With DFT-LDA, we obtain for F substituting for O (F$_{\mathrm{O}}$) (site 5 of 6) in Mg$_2$CdZn$_3$O$_6$ [P3m1] (substituted fraction x = 1/18) (remark: doubtful) a net spin magnetic moment per cell of 0.000 μB and a maximum atom-resolved spin moment of 0.000 μB.
Calculations on LiAgTaNbTe$_6$ [Cm] with r2SCAN+SOC (remark: doubtful: it includes the strain energy of another functional's geometry) yield a mixing energy relative to LiAgTa$_2$Te$_6$ and LiAgNb$_2$Te$_6$ in the C2/m structure of -0.450 meV per atom.
With r2SCAN+rVV10, we obtain for Bi substituting for Te (Bi$_{\mathrm{Te}}$) (site 1 of 4) in ordered CdSe$_{0.2}$Te$_{0.8}$ [R3m] (substituted fraction x = 1/16) (remark: doubtful: it includes the strain energy of another functional's geometry) a substitutional energy of 2.02 eV.
Calculations on the (110) surface plane of B2 RuSi (t$_{film}$ = 4.2 Å) with DFT (PBE) yield an average nearest-neighbour interatomic distance of 2.472 angstrom, a height difference between the highest and lowest nuclei in the film of 2.016 angstrom and a closest atom–atom distance of 2.472 angstrom.
With PET-MAD-S 1.6 (machine-learned potential), we obtain for Si$_4$Ge$_2$CSn [P3m1] a formation energy of 0.42 eV per atom.
With r2SCAN meta-GGA, we obtain for Sb substituting for Ta (Sb$_{\mathrm{Ta}}$) in TaWS$_3$Te [P3m1] (substituted fraction x = 1/4) a density of states within about 0.4 eV of the Fermi energy of 0.266 states/eV per atom.
With PBE+D3(BJ), we obtain for willemite-II Si$_3$N$_4$ [I$\bar{4}$3d] a calculated largest spacing between adjacent energy levels near the Fermi level of 4.110 eV and a calculated ε(lowest unoccupied) − ε(highest occupied) of 4.110 eV. In the lab, Si3N4 (amorphous) shows a band gap of 5.0 eV (stoichiometric).
With PBE+D3, we obtain for ordered Ge$_{1.5}$Si$_{1.5}$N$_4$ [Imm2] a calculated largest spacing between adjacent energy levels near the Fermi level of 2.140 eV and a calculated ε(lowest unoccupied) − ε(highest occupied) of 2.140 eV.
With DFT (PBE), we obtain for zinc-blende BeS [F$\bar{4}$3m] a lattice parameter a of 4.876 angstrom, a ρ of 2.353 g/cc, an average nearest-neighbour interatomic distance of 2.111 angstrom and an average distance from S to its 4 nearest neighbors of 2.111 angstrom. When it is measured, a = 4.862 Å (zinc blende) and the density is 2.36 g/cm³ (ZnS type).
Calculations on Ga$_4$Al$_2$PN$_5$ [C2] with DFT (PBEsol) yield a Hill shear modulus of 89.38 GPa, an isotropic Young's modulus in the Voigt–Reuss–Hill (VRH) scheme of 226.6 GPa, a frequency of the highest optical mode at Γ in the computed cell of 664.6 1/cm, a mixing energy relative to Ga$_2$AlN$_3$ and Ga$_2$AlP$_3$ in the I$\bar{4}$m2 structure of 163.8 meV per atom, a Poisson's ratio (Voigt–Reuss–Hill average) of 0.268 and an empirical Vickers hardness estimate of 13.50 GPa.
Calculations on Sb substituting for Pb (Sb$_{\mathrm{Pb}}$) in PbF$_2$ [Fm$\bar{3}$m] (substituted fraction x = 1/8) with r2SCAN meta-GGA yield a substitutional energy of 2.81 eV.
With HSE06@PBE, we obtain for the (11$\bar{2}$0) surface plane of Cs$_2$NaBr$_3$ [P$\bar{3}$m1] (t$_{film}$ = 7.1 Å) a calculated smallest direct gap of 4.754 eV.